First-principles data

compound; symmetry; system; theory; remark; result
polar orthorhombic (Pca21) HfO2; -; clamped to the polar phase's (011) plane at -1% biaxial strain, in its own lowest orientation; DFT (r2SCAN); not checked against measurements; energy relative to the polar Pca21 film 0.0 meV per formula unit
hydroxylated α-cristobalite SiO2(101) surface with a single-silanol density of 4.9 OH/nm²; -; etch step F2(g) → F (near the surface, with no covalent bond to it) + F (on the site's own Si), with none of the surface's bonds parted, where F isn't free, but shares its unpaired electron with O, 2.1 Å away (the first reaction of F2 near the Si-O back bond of (*O)3SiF), 1.63 nm² supercell; transition-state theory on RPBE//r2SCAN+rVV10; "r2SCAN+rVV10 missed its lab check on barriers; a lower path may exist; a spin crossing wasn't calculated; another bond may react more easily"; "log10 of the rate of crossing the barrier in s⁻¹ (from the gas at 1 Torr, per free site, 25 °C) -18.6; log10 of the rate of crossing the barrier in s⁻¹ (from the gas at 1 Torr, per free site, 250 °C) -9.3; log10 of the rate of crossing the barrier in s⁻¹ (from the gas at 1 Torr, per free site, 600 °C) -4.1"
W (tungsten); No. 229; Cu impurity on the (110) surface, unreconstructed vicinal (5 4 -1) surface, steps along [1-11], terrace width 11.6 Å, one Cu per 8.2 Å of step length, Cu adatom attached to the step; DFT-PBEsol; -; "height above the unrelaxed step edge -0.30 Å; offset from the unrelaxed step edge towards the lower terrace 2.40 Å; shortest Cu-W distance 2.46 Å"
single Ag atom on freestanding pristine monolayer TiS2 in the 1T phase; -; -; HSE06+rVV10 on r2SCAN+rVV10 geometries; not checked against measurements; barrier to pass through the sheet from where it lands 2.85 eV
glassy Ga2O3; -; Ga atom (bonded to 5 O at 1.87 to 2.08 Å), defect-free, melt-quenched sample 1; HSE06 on r2SCAN geometries; "such values missed their lab check; a learned potential made the glass"; quadrupole coupling C_Q of ⁷¹Ga 7.7 MHz
diamond-cubic germanium; -; substitutional Ca dopant (Ca_Ge); DD-RSH-CAM; -; "distance from the Ca atom to its nearest neighbour, Ge (charge 0) 2.74 Å; displacement of the Ca atom from the lattice site (charge 0) 1.31 Å; distance from the Ca atom to its nearest neighbour, Ge (charge -1) 2.78 Å; displacement of the Ca atom from the lattice site (charge -1) 1.24 Å; distance from the Ca atom to its nearest neighbour, Ge (charge -2) 2.80 Å; displacement of the Ca atom from the lattice site (charge -2) 1.24 Å"
interstitial O in amorphous In-Ga oxide (In:Ga = 1:2); -; charge 0, as a peroxide ion, with O bonded to Ga at 2.00 Å, In at 2.27 Å, and O bonded to Ga at 1.91 Å, Ga at 2.02 Å; DFT (r2SCAN); a learned potential made the glass; "O-O bond length 1.458 Å; highest harmonic wavenumber of the defect's atoms, with the host held 939 cm-1; mean Bader charge of that O -0.72 e"
clean RuAl(110); -; "Cl atom (in ClGa; bonded to Ga) of reacted GaCl3 (split into ClGa (on Ru) and 2 × Cl (on Al and Ru)), areal coverage of 1.00 per square nanometer"; r2SCAN on r2SCAN+rVV10 geometries; "other products may be lower; a charge-transfer final state, so the main line may lie higher"; "Bader charge of Cl (with the core hole, counting its charge) 0.05 e; adsorbate's gain of Bader electrons with the core hole (which overstates the charge transfer) 0.80"